DFT (PBEsol) gives a neutral Mn-on-Ni antisite (next to 4 Mn, 6 Ni and 2 Pt) in Mn2Pt3Ni3 in P4mm (32-atom supercell) a density of states within about 0.4 eV of the Fermi energy of 0.963 states/eV per atom, a spin polarisation in the vicinity of the Fermi level of 20.50 %, a total spin magnetic moment of the cell of 36.96 μB and a highest spin magnetic moment among all atomic sites of 3.427 μB.
WC predicts that a (100) slab of ordered Ta0.25Nb0.75S2 in Cmmm (4.2 Å slab) (remark: doubtful) has a density of states within about 0.2 eV of the Fermi energy of 0.837 states/eV per atom.
r2SCANh predicts that SrBaZr2O6 in P4/mmm has a calculated bandgap of 4.62 eV.
DFT (r2SCAN) gives Al2PN in P-4m2 (remark: doubtful: it includes the strain energy of another functional's geometry) an energy of mixing ΔE_mix (reference states: AlN and AlP, both in space group F-43m) of 309.7 meV atom⁻¹.
DFT-LDA gives a Cu substitutional on Zn (site 2 of 5) in MgZn5S3Te3 in Pm (1 in every 10 substituted) (remark: doubtful: it includes the strain energy of another functional's geometry) a substitutional energy of 1.04 eV.
MACE-MPA-0 (machine-learned potential) predicts that a (11-20) slab of ordered CdS0.6Se0.4 in R-3m (5.9 Å slab) has a specific surface energy of 0.52 J/m2.
DFT (PBE) predicts that the (11-20) surface of ZnSiN2 in R-3m (5.7 Å film) has a VBM depth below vacuum of 5.37 eV.
PET-OMAD-S (machine-learned potential) gives TaNb2C3 in P-3m1 an E_f of -0.65 eV per atom.